Computed values

## Ti3AlC (R-3m), Bi substituting for Ti, 1 in 21
DFT-LDA results
remark: doubtful: it includes the strain energy of another functional's geometry
substitution energy: 5.30 eV

## Ir$_{2}$Ti (C2/m, monoclinic), Pt$_{\mathrm{Ir}}$ defect (next to 7 Ir and 5 Ti), 1 out of 24
DFT (PBEsol) results
substitution energy: -0.29 eV

## MgPb7Se8 (P-1), Sn substituting for Pb (site 3 of 4), 1 in 14
SevenNet-l3i5 (machine-learned potential) results
substitution energy: 0.25 eV

## IrFe$_{3}$Si$_{4}$ (R3, rhombohedral), Al$_{\mathrm{Si}}$ defect (next to 6 Fe, 1 Ir and 6 Si), 1 out of 16
MACE-MPA-0 (machine-learned potential) results
substitution energy: 0.09 eV

## Th$_{3}$P$_{4}$ (I$\bar{4}$3d, cubic), Se$_{\mathrm{P}}$ defect, 1 out of 16
HSE06 hybrid DFT results
remark: doubtful: it includes the strain energy of another functional's geometry
substitution energy: -0.53 eV

## β-SrCN$_{2}$ (R$\bar{3}$m, rhombohedral), As$_{\mathrm{N}}$ defect, 1 out of 16
WC results
remark: doubtful: it includes the strain energy of another functional's geometry
substitution energy: 3.44 eV

## InYb$_{2}$Ge$_{2}$ (P4/mbm, tetragonal), Al$_{\mathrm{In}}$ defect, 1 out of 6
r2SCAN meta-GGA results
remark: doubtful: two programs disagree under PBEsol
substitution energy: 0.12 eV

## Sc4C3 (I-43d), Na substituting for Sc, 1 in 16
r2SCAN+rVV10 results
remark: doubtful: it includes the strain energy of another functional's geometry
substitution energy: 4.30 eV

## Zn$_{3}$Ti$_{3}$N (Fd$\bar{3}$m, cubic), In$_{\mathrm{Zn}}$ defect (6-fold site), 1 out of 12
HSE06 hybrid DFT results
substitution energy: 0.48 eV

## Fe$_{12}$Sc (I4/mmm, tetragonal), Cr$_{\mathrm{Fe}}$ defect (site 3 of 3), 1 out of 24
DFT (PBEsol) results
remark: doubtful
substitution energy: -0.03 eV

## Ir$_{6}$ScSi$_{4}$ (P$\bar{6}$m2, hexagonal), Bi$_{\mathrm{Si}}$ defect (6-fold site), 1 out of 12
TM results
remark: doubtful: it includes the strain energy of another functional's geometry
substitution energy: 3.97 eV

## GaZnHf$_{4}$ (P4/mcc, tetragonal), Cd$_{\mathrm{Ga}}$ defect, 1 out of 4
PET-MAD-S 1.6 (machine-learned potential) results
substitution energy: 1.89 eV